With HSE06, we obtain for V5Ti(100) (Cmmm) (8.6 Å film) a vacuum work function of 4.94 eV.
Calculations on IrFe2(010) (Cmcm) (13.2 Å film) with PBEsol (remark: not the ground state; doubtful) yield a nearest-neighbor distance averaged over all atoms of 2.485 Å, a z_max − z_min of the slab's atomic positions of 11.59 Å and a separation of the closest pair of atoms of 2.480 Å.
Calculations on BiSnCuTe3 (P21/m) with PET-OMAD-S (machine-learned potential) yield an average volume per atom of 29.3 Å³/atom.
Calculations on La(i) (q = 0) in Y4La (R-3m) (35-atom cell) with r2SCAN yield a DOS within ~0.4 eV of E_F of 1.451 states/eV per atom.
With r2SCAN+D3(BJ)-ATM, we obtain for V(F) (q = 0) in Sr3SeF3 (R-3) (28-atom cell) a theoretical widest band gap in the vicinity of the Fermi level of 1.798 eV and a theoretical HOMO-LUMO energy gap ΔE_HL of 0.855 eV.
Calculations on B(C) (next to 6 V) in TaVCSi (P-3m1) (1 in 8) with r2SCAN yield a lattice parameter a of 3.094 Å, a unit-cell parameter c of 12.10 Å, an average nearest-neighbor distance at the 6-coordinate dopant site of 2.119 Å and a relative change in mean atomic volume of 0.443 %.
Calculations on V2ScB6(10-10) (P6/mmm) (13.6 Å film) with r2SCAN yield a nearest-neighbor distance averaged over all atoms of 1.922 Å, a z_max − z_min of the slab's atomic positions of 12.17 Å and a separation of the closest pair of atoms of 1.698 Å.
Calculations on MoTa2N3 (P-6m2) with PET-OMat-S (machine-learned potential) yield an elastic constant C44 of 169.0 GPa, a ν_H of 0.264, a polycrystalline longitudinal elastic wave velocity v_l of 6.855 km/s, a transverse wave speed c_T in a polycrystalline solid of 3.880 km/s and a Debye temperature (elastic) of 583.1 K.
With HSE06, we obtain for Ca(i) (q = 0) in Zn4CaSi3 (P4/mmm) (32-atom cell) a DOS within ~0.4 eV of E_F of 0.162 states/eV per atom.
With MACE-MPA-0 (machine-learned potential), we obtain for Pt2CoW(100) (I4/mmm) (7.5 Å film) a surface energy σ of 2.23 J/m².
Calculations on the (001) surface of Ti2V3C4 (C2/m) (6.3 Å film) with HSE06 yield a theoretical band gap of 0.00 eV.
With r2SCAN+rVV10, we obtain for a sheet of SnAsTe3 (R3m) (3 layers) a DOS within ~0.2 eV of E_F of 0.448 states/eV per atom.
Calculations on N(S) (site 6 of 8) in ReVMo2S8 (Cm) (1 in 16) with r2SCAN+D3(BJ) yield a substitutional energy of 0.96 eV.
With PBEsol, we obtain for S substituting for Te in GaBiTe2 (R-3m) (1 in 14) (remark: doubtful) a substitutional energy of -0.22 eV.
Calculations on CsGeSbBr6(11-20) (P312) (3.6 Å film) with PBEsol yield an E_vac − E_CBM of 3.72 eV.
With r2SCAN, we obtain for CuPdBaSb2(100) (P4/nmm) (9.3 Å film) a theoretical band gap of 0.00 eV.
Calculations on S(As) (q = 0) in nickel arsenic sulfide (P213) (24-atom cell) with PBEsol yield a DOS within ~0.4 eV of E_F of 0.517 states/eV per atom.
With MS1, we obtain for ordered In0.4Ga0.4Al0.2N(100) (C2) (7.4 Å film) a theoretical minimum direct band gap of 0.691 eV.
Calculations on HgAg2SiS3Se(010) (Cm) (3.9 Å film) with PBEsol yield a surface energy σ of 0.44 J/m².
Calculations on Sn5Ge7 (P2) with MS0 yield a DOS within ~0.4 eV of E_F of 0.067 states/eV per atom.
With MACE-MPA-0+D3(BJ) (machine-learned potential), we obtain for Y6S3Te5Se (Cm) an E_f of -1.64 eV per atom.
With HSE06, we obtain for AgRuLa2C (P4/mmm) a DOS within ~0.4 eV of E_F of 0.405 states/eV per atom.
With HSE06, we obtain for GaCd2LiTe4 (I-42m) an E_f of -0.67 eV per atom.
Calculations on Sb(i) (q = 0) in ordered InP0.5Sb0.5 (P3m1) (36-atom cell) with PBEsol yield a theoretical HOMO-LUMO energy gap ΔE_HL of 0.000 eV.
With N12-SX, we obtain for lanthanum tantalate(001) (I41/a) (5.7 Å film) an ionization potential of 7.63 eV.
With HSE06, we obtain for the (100) surface of Sc2AlSi2 (P4/mbm) (13.1 Å film) a vacuum work function of 3.61 eV.
Calculations on a neutral Ga-on-Ti antisite in TiIr2Ga (P4/mmm) (32-atom cell) with r2SCAN+SOC yield a DOS within ~0.4 eV of E_F of 0.369 states/eV per atom.
With PBEsol, we obtain for V(Ge) (q = 0) (next to 4 Ge, 1 Nb, 1 Si and 4 W) in WNbGe2Si2 (P4mm) (24-atom cell, from the pure elements) a formation energy of 2.56 eV.
Calculations on B(Si) in scheelite-type zirconium silicate (1 in 10) with MS0 yield a net spin magnetic moment per cell of 1 μ_B and a largest local magnetic moment (spin contribution) of 0.190 μ_B.
Calculations on GaFrS2 (C2/c) with PBEsol yield an E_f of -1.05 eV per atom.
With r2SCAN, we obtain for Cu7Ag3 (P4/mmm) a lattice parameter a of 2.864 Å, a unit-cell parameter c of 16.10 Å, a mass density of 9.657 g cm⁻³, a nearest-neighbor distance averaged over all atoms of 2.546 Å and a separation of the closest pair of atoms of 2.459 Å.
With HSE06, we obtain for a neutral Ga vacancy in ScNi4Ga (F-43m) (24-atom cell) a DOS within ~0.4 eV of E_F of 0.517 states/eV per atom.